DFT results

In the lab, Mo3Ge (Pm-3n) shows an electron–phonon coupling constant of 0.46 (A15, by McMillan's formula, disordered sample, residual resistivity about 45 uohm cm, mu*=0.1). linear response in r2SCAN gives A15 Mo3Ge in Pm-3n an electron-phonon mass enhancement parameter λ at the r2SCAN level of 0.47.

When Fe5Si3 (Mn5Si3 type, P63/mcm) is measured, the ordered moment is 1.55 μB (for Fe, other of two inequivalent Fe sites). When Fe5Si3 (P63/mcm) is measured, the saturation magnetisation is 0.75 T. DFT (r2SCAN) predicts that Fe5Si3 in R-3m has a largest site-resolved magnetic moment of 2.87 μB, a saturation magnetization of 0.00 T, a modulus of the electron spin polarization P(E_F) of 0.00 % and an energetic preference for ferromagnetism over the lowest-lying alternative ordering of -21 meV per magnetic atom.

DFT (r2SCAN) predicts that Mn4Si2Tm in Cmmm has a bulk modulus K of 102 GPa.

DFT (r2SCAN) gives NdFe4Al8 in I4/mmm a D_calc of 4.99 g/cm3, an energy relative to the most stable decomposition products of -25 meV atom⁻¹ and a DOS at the Fermi level of 0.53 per eV per atom.

r2SCAN+rVV10 gives O9Si3Y2 in P63/mcm a heat of formation of -3.39 eV per atom.

DFT (r2SCAN) gives Fe15Pt in Pm-3m a largest site-resolved magnetic moment of 2.87 μB, a saturation magnetization of 2.47 T, a modulus of the electron spin polarization P(E_F) of 65 % and an energetic preference for ferromagnetism over the lowest-lying alternative ordering of 171 meV per magnetic atom.

the RPA on the volume (on r2SCAN's orbitals) predicts that B6Y in Pm-3m has a RPA atomic volume of 9.74 A^3/atom.

DFT (r2SCAN) gives Ca2Cu3Rh in R-3m a total magnetic moment per atom of 0.00 μ_B/atom.